[DFT (LDA)] Ge5Si [P-62m, #189] (remark: doubtful: it includes the strain energy of another functional's geometry): formation enthalpy = 0.02 eV/atom
[MACE-MPA-0 (machine-learned potential)] Y5Ge6 [Cmmm, #65], Sb_Ge center (9-fold site), on 1 of 18 sublattice sites: ΔE_sub = 0.21 eV
[DFT (LDA)] Ba3Pd3Cu [C2/m]: calculated band gap = 0.00 eV
[PET-OMat-S (machine-learned potential)] PtIn5 [P2_1/m, #11]: incompressibility = 44 GPa
[DFT-HSE06] ZnIn2SiN4 [I-42m, #121]: volume = 12.7 Å³/atom
[HSE12] InI2, thin (001)-oriented layer, ~11 Å thick, outermost I replaced by Cl: IP = 6.76 eV
[DFT-PBEsol] Y2CdGe2 [P4/mbm, #127], Hg_Cd center, on 1 of 6 sublattice sites: density of states within about 0.4 eV of the Fermi energy = 0.325 states/eV per atom
[BEEF-vdW] Zr3Ni4Si2 [P31m, #157], neutral Ni_Zr center, 27-atom simulation cell: density of states within about 0.4 eV of the Fermi energy = 0.780 states/eV per atom
[DFT (LDA)] Ge2Sb2SeTe4(010) [Cm, #8], 8.9 Å thick: conduction band minimum below the vacuum level = 4.63 eV
[TASK] ScSCl [Pmmn]: calculated minimum direct band gap = 3.133 eV
[optPBE-vdW] In2Ga2STe5 [Cm], (010) surface, 8.3 Å film (remark: doubtful: it includes the strain energy of another functional's geometry): E_surf = 0.33 J/m²
[SevenNet-l3i5 (machine-learned potential)] Sr2Ni3 [Cmce]: VRH shear modulus G = 19.41 GPa, VRH-averaged elastic modulus E = 51.15 GPa, ν_VRH = 0.318, longitudinal sound velocity v_l (polycrystalline) = 3.588 km/s, polycrystalline shear wave velocity = 1.855 km/s, elastic-constant Debye temperature T_D = 225.2 K
[DFT-PBEsol] Rh7Sn [Fm-3m], Sb substituting for Sn, 1 in 4: ΔE_sub = 0.16 eV
[DFT-r2SCAN] CsKCd2Sb2 [P-3m1], (11-20) surface, 7.2 Å film: nearest-neighbor distance averaged over all atoms = 3.028 angstrom, film thickness (nucleus to nucleus) = 5.450 angstrom, minimum atomic pair distance r_min = 2.674 angstrom
[r2SCAN+D3(BJ)-ATM] ScHfZr6 [Amm2, #38], Ti_Hf center, on 1 of 4 sublattice sites: density of states within about 0.4 eV of the Fermi energy = 0.879 states/eV per atom
[DFT-PBEsol] Ba2TeS4 [P2_1/m, #11], P_S center (site 1 of 3), on 1 of 16 sublattice sites: net spin magnetisation per cell = 1 μB, max. atomic spin moment m_s = 0.290 μB
[DFT-PBEsol] Ba5ZnIn2 [Pbam, #55]: formation enthalpy = -0.26 eV/atom
[HSEsol] Mg2Ni3As(10-10) [P6_3/mmc, #194], 8.6 Å thick: density of states within about 0.2 eV of the Fermi energy = 0.300 states/eV per atom
[DFT-r2SCAN] SrRhPF [P4/nmm, #129], S_P center, on 1 of 8 sublattice sites: density of states within about 0.4 eV of the Fermi energy = 0.334 states/eV per atom
[rev-vdW-DF2] Bi4TeSeS [P2_1/m, #11]: volume = 31.3 Å³/atom
[r2SCAN+rVV10] Ir4Ni2Pd3 [Immm, #71]: volume = 13.5 Å³/atom
[SCAN+rVV10] Sr5MgIn4(110) [P4/mmm, #123], 5.7 Å thick: density of states within about 0.2 eV of the Fermi energy = 0.836 states/eV per atom
[DFT (LDA)] Sc2Ni2Se7 [Fd-3m, #227]: calculated band gap = 0.00 eV
[DFT-r2SCAN] Pd8Te7Cl [Pmm2, #25], middle pair: closest separation of the Cl atom pair = 4.110 angstrom